DFT results

With GGA-PBEsol, we obtain for Ni4 Sc1 Si1 (Cmmm) an elastic shear modulus of 86 GPa and a tensile modulus of 224 GPa. With GGA-PBEsol, we obtain for Al3 Pd4 Sn1 (P21) a bulk modulus B of 154 GPa. With HSE, we obtain for beta-indium iodate a calculated bandgap energy of 4.53 eV. With r2SCAN+rVV10, we obtain for the (0 1 0) surface plane of Na5 Sb1 Se8 W1 (Fdd2) (remark: perhaps lowered by a distortion) a surface energy σ of 0.32 J m-2. With revTPSS, we obtain for Ga1 Ge4 Ni3 Si1 (Imm2) a magnetic moment of 0.00 Bohr magnetons per atom. With r²SCAN, we obtain for As2 Cd3 In3 P1 Se3 (Cm) an elastic shear modulus of 23 GPa and a tensile modulus of 60 GPa. With HSE, we obtain for Ba1 N1 O1 Sc1 (P4/nmm) a calculated minimum direct band gap of 2.02 eV and a calculated SOC-corrected band gap of 1.77 eV. Calculations on the (11-20) surface plane of ordered Hg0.25Cd0.75Te0.25Se0.75 (R3m) with r2SCAN+rVV10 yield a surface energy σ of 0.59 J m-2. With r²SCAN, we obtain for Ru2ZrAl (P4/mmm) a cell volume per atom of 15.3 Å³/atom. With r²SCAN, we obtain for the (100) surface of Co2FeAl (P4/mmm) a surface energy σ of 2.49 J m-2. With r²SCAN, we obtain for the (2 1 2) surface plane of Be3 Ir4 V1 (Pmmn) a surface energy σ of 2.83 J m-2. With r²SCAN, we obtain for Ca2 Ge4 Hf3 (Pnma) a density of 7.92 g/cm³, a formation energy with respect to competing phases of 60 meV/atom, an E_coh of 5.01 eV per atom and an electronic density of states at the Fermi level N(E_F) of 0.36 per eV per atom. Calculations on B11 Cs3 H2 Si1 (I4mm) with r2SCAN+rVV10 yield a magnetic moment of 0.00 Bohr magnetons per atom. With r²SCAN, we obtain for trigonal BaSi2 (P-3m1) a density of 4.20 g/cm³, a formation energy with respect to competing phases of 32 meV/atom, an E_coh of 4.21 eV per atom and an electronic density of states at the Fermi level N(E_F) of 0.27 per eV per atom. When BaSi2 (P-3m1) is measured, the density is 4.26 g/cm³ (high-pressure form, EuGe2 type). Calculations on O48 Pt1 Si22 Sn1 (C2/m) with r2SCAN0 yield a formation energy per atom of -2.79 eV per atom. Calculations on K1 O4 Sc1 Zr1 (P-421m) with HSE yield a calculated minimum direct band gap of 4.98 eV. Calculations on the (1 -1 0) surface plane of Be3 Cd2 S1 Se4 (P1) with r2SCAN+rVV10 yield a surface energy σ of 0.56 J m-2. With a fit to the RPA's screening (on r2SCAN's bands), we obtain for K8Tl3Ta2O6F9 (I4mm) an inverse screening length of 1.29 Å⁻¹. Calculations on Bi5 O12 Ru2 (C2/m) with r²SCAN yield a density of 8.73 g/cm³, a formation energy with respect to competing phases of 22 meV/atom and an E_coh of 4.29 eV per atom. With r²SCAN, we obtain for Ge2 Hf2 Na1 O1 V2 (P4/nmm) a formation energy per atom of -1.09 eV per atom. Calculations on Cl32 Dy15 I15 Mg2 (P1) with optB86b-vdW yield a cell volume per atom of 33.5 Å³/atom. Calculations on Fe2 Ni2 S1 (I4/m) with r²SCAN yield a maximum local magnetic moment of 3.27 μB, a volume magnetization μ_0M of 1.25 T, a magnitude of the spin polarization at the Fermi level of 6 % and a FM stabilisation energy against the most favourable competing order of 33 meV per magnetic atom. Calculations on the (0001) surface plane of N4 Na1 Ta1 Ti2 (P63/mmc) with r²SCAN yield a surface energy σ of 0.75 J m-2. With HSE, we obtain for Br5 Cs2 H2 Mg2 N1 (Amm2) a calculated bandgap energy of 5.27 eV. Calculations on hafnium(IV) nitride (Hf3N4) (Pnma) with r²SCAN yield a formation energy per atom of -1.87 eV per atom. With r2SCAN+rVV10, we obtain for S11 Sb2 Ti4 (P3) a density of 3.23 g/cm³, a formation energy with respect to competing phases of 48 meV/atom and an E_coh of 4.59 eV per atom. With LDA, we obtain for Co1 Ga3 Mo2 (P4132) a magnetic moment of 0.00 Bohr magnetons per atom. With r2SCAN+U+rVV10, we obtain for nickel metavanadate (NiV2O6) (C2/m) a maximum local magnetic moment of 1.68 μB, a volume magnetization μ_0M of 0.00 T and a FM stabilisation energy against the most favourable competing order of -1 meV per magnetic atom. Calculations on N1 Os1 Re4 (P-6m2) with r²SCAN yield a bulk modulus B of 414 GPa. Calculations on Cs2 Mg2 O12 Pt1 Sb2 Ti1 (P21/m) (no spin) with r²SCAN yield a density of 4.75 g/cm³ and an E_coh of 4.76 eV per atom. Calculations on the (1 2 1) surface plane of Ge3 Rh5 (Pbam) with r²SCAN yield a surface energy σ of 1.69 J m-2. With HSE, we obtain for Ag24 As7 O32 P1 (R3) a magnetic moment of 0.00 Bohr magnetons per atom.